DFT results

| crystal | functional | activation barrier from the adsorbed reactant [eV] |
|---|---|---|
| CHCH(CH)O* → CHCHO* + CH* on Rh(100) | RPBE//rev-vdW-DF2 | 0.52 |